Calculated properties

Within PBEsol+SOC, hcp Fe in P63/mmc is found to have a density of states within about 0.4 eV of the Fermi level of 1.284 states/eV per atom. Ta3PdZn2 in P4/mmm was studied in HSE, where its density of states within about 0.4 eV of the Fermi level equals 0.645 states/eV per atom. Within HSE, ZrV3Co2 in Fmm2 is found to have a density of states within about 0.4 eV of the Fermi level of 0.535 states/eV per atom, a shear modulus (Hill average) of 47.27 GPa, a Young's modulus (Hill average) of 131.2 GPa, a highest zone-centre vibration of the computed cell of 334.1 cm⁻¹, a Poisson's ratio (Hill average) of 0.388 and a longitudinal speed of sound in a polycrystal of 5.930 km/s. Within DFT-LDA, Mg3Mn2FePt6 in Cmmm (remark: not the ground state) is found to have a density of states within about 0.4 eV of the Fermi level of 0.573 states/eV per atom, a spin polarisation near the Fermi level of -38.55 % and a largest spin moment on one atom of 3.795 μB. In3N2P in P3m1 (uniaxial strain ∥ [11-20]: +1%) was studied in r²SCAN, where its density of states within about 0.4 eV of the Fermi level equals 0.064 states/eV per atom, its energy relative to the unstrained cell equals 0.626 meV/atom and its uniaxial stress, positive in tension equals 1.100 GPa. EuNiZnAl2 in Fmm2 was studied in WC, where its density of states within about 0.4 eV of the Fermi level equals 1.662 states/eV per atom, its spin polarisation near the Fermi level equals 64.09 % and its largest spin moment on one atom equals 6.593 μB. ZrTiSi in P4/nmm was studied in r2SCAN+D3(BJ), where its density of states within about 0.4 eV of the Fermi level equals 0.766 states/eV per atom. Ti8Mo2NiPt in I4/mmm (+0.75% (100) biaxial strain) was studied in GGA-PBEsol, where its density of states within about 0.4 eV of the Fermi level equals 1.286 states/eV per atom, its energy relative to the unstrained cell equals 1.099 meV/atom and its mean in-plane stress, positive in tension equals 1.474 GPa. Within N12-SX, Mn in Fm-3m is found to have a density of states within about 0.4 eV of the Fermi level of 0.595 states/eV per atom. Ta4Mn in P-1 was studied in v2-sregTM, where its density of states within about 0.4 eV of the Fermi level equals 0.804 states/eV per atom. Within r2SCAN+SOC, WNb in P21/m is found to have a density of states within about 0.4 eV of the Fermi level of 0.707 states/eV per atom. Within r²SCAN, MgAuAl in F-43m is found to have a density of states within about 0.4 eV of the Fermi level of 0.376 states/eV per atom and a highest zone-centre vibration of the computed cell of 281.9 cm⁻¹. ScNi3B2 in P6/mmm was studied in HSE, where its density of states within about 0.4 eV of the Fermi level equals 0.429 states/eV per atom and its highest zone-centre vibration of the computed cell equals 673.7 cm⁻¹. Ti3Fe3Ir3InGa2 in Imm2 was studied in AM05, where its density of states within about 0.4 eV of the Fermi level equals 0.398 states/eV per atom. Within DFT-LDA, Zr6Ta3Ir2Rh in Cmmm is found to have a density of states within about 0.4 eV of the Fermi level of 0.917 states/eV per atom. Co2HfGa in P4/mmm was studied in r²SCAN, where its density of states within about 0.4 eV of the Fermi level equals 0.655 states/eV per atom and its highest zone-centre vibration of the computed cell equals 242.1 cm⁻¹.